| Compound | Symmetry | Case | Method | Result |
|---|---|---|---|---|
| rhombohedral VHfCN | #160 | - | DFT (PBEsol) | D_calc 10.40 g/cc; mean nearest-neighbor separation 2.136 angstrom; lattice parameter along the a axis 3.076 angstrom; unit-cell edge length c 14.93 angstrom; average V-site bond length (6 nearest neighbors) 2.120 angstrom |
| rhombohedral Fe3Co3Si2 | #160 | +0.5% (0001) biaxial strain | DFT-LDA | calculated band gap 0.00 eV |